an interstitial O2 molecule in amorphous In-Ga oxide (In:Ga = 1:5), at a site beside a void where it rests at charge 0 as a triplet O2 molecule, with O bonded to no metal, and O bonded to no metal by HSE06 (relaxed in HSE06) (remark: a learned potential made the glass; not checked against measurements, and a related check on crystals missed; one site in one model) => (0/2-) transition level below the conduction band 1.08 eV, (0/-) acceptor level below the conduction band 1.42 eV
interstitial O₂ molecule in a-GaZnO with Ga:Zn = 2:1, sites beside voids, averaged by DFT-r2SCAN (remark: a learned potential made the glass; not checked against measurements, and a related check on crystals missed) => (0/2-) transition level below the conduction band 0.67 eV, (0/-) acceptor level below the conduction band 0.72 eV, (-/2-) double acceptor level below the conduction band 0.63 eV
a-In-Ga-Zn-O (In:Ga:Zn = 2:1:3) containing an O_i defect, at a site where it rests at charge 0 as a peroxide ion, with O bonded to Zn at 2.01 Å, Ga at 2.13 Å, Zn at 2.39 Å, and O bonded to Zn at 1.98 Å, Zn at 2.09 Å, In at 2.50 Å by DD-PBE0 (remark: a learned potential made the glass; not checked against measurements, and a related check on crystals missed; a single hole may be bound too weakly; one site in one model; includes a lasting rearrangement of the glass) => (-/2-) double acceptor level below the conduction band 1.07 eV, (-/2-) double acceptor level above the valence band 1.83 eV
alpha-SnO (P4/nmm), interstitial F by DFT-HSE06 (remark: an unsure finite-size correction; a lower state may be missing; a charge may not be stable; this method missed its lab check) => (+/-) transition level below the conduction band 0.04 eV
interstitial H in amorphous In-Mg oxide (In:Mg = 5:1), 145-atom sample no. 1 by DFT-r2SCAN (remark: a learned potential made the glass; not checked against measurements; the RPA puts such levels lower in energy; the trap may ionise in a larger cell) => +1/-1 transition level depth below the conduction band edge, from the global-minimum site of each charge state -1.08 eV
interstitial H in amorphous In-Sn-Zn oxide (In:Sn:Zn = 3:1:2), 145-atom sample no. 6 by HISS (remark: a learned potential made the glass; not checked against measurements) => charge transition level ε(+1/-1) below the CBM using the lowest-energy site of each charge state (-1 state restricted to the hydride) -0.77 eV, +1/-1 transition level depth below the conduction band edge, from the global-minimum site of each charge state -0.52 eV
O interstitial in amorphous InGaZnO₄ (cooling rate 3 K/ps), at a site where it rests at charge 0 as a peroxide ion, with O bonded to In at 2.19 Å, In at 2.22 Å, Zn at 2.26 Å, and O bonded to Ga at 2.10 Å, Zn at 2.11 Å by DFT-r2SCAN (remark: a learned potential made the glass; not checked against measurements, and a related check on crystals missed; the RPA puts such levels lower in energy; one site in one model) => (0/2-) transition level below the conduction band 0.93 eV
one F atom replacing one O atom in amorphous In-Zn oxide (In:Zn atomic ratio 1:3), O site originally coordinated by three Zn at 1.95, 1.99 and 2.04 Å and one In at 2.08 Å by HSE06 (relaxed in HSE06) (remark: a learned potential made the glass; not checked against measurements; one site in one model; one of its charges may have a lower form; may include the glass's own relaxation; the ion has left its site, so it's more like an interstitial near a neutral vacancy; includes a lasting rearrangement of the glass) => (+/-) transition level below the conduction band -0.95 eV
a-In-Si-O (In:Si = 14:1) containing an H_i defect, 152-atom supercell, sample 5 by DD-PBE0 (remark: a learned potential made the glass; not checked against measurements) => charge transition level ε(+1/-1) below the CBM using the lowest-energy site of each charge state (-1 state restricted to the hydride) -1.17 eV, +1/-1 transition level depth below the conduction band edge, from the global-minimum site of each charge state -0.77 eV
substitutional Y on the B site (Y_B) in freestanding monolayer h-BN by dielectric-dependent range-separated hybrid r2SCAN (remark: the conduction band edge is a weakly bound state; such values missed their lab check) => (+/0) donor level below the conduction band 7.05 eV
a-In-Sn-O (In:Sn = 5:1) containing an H_i defect, 155-atom supercell, sample 6 by HSE06 (relaxed in HSE06) (remark: a learned potential made the glass; not checked against measurements; the RPA puts such levels lower in energy) => charge transition level ε(+1/-1) below the CBM using the lowest-energy site of each charge state (-1 state restricted to the hydride) -1.50 eV, +1/-1 transition level depth below the conduction band edge, from the global-minimum site of each charge state -1.30 eV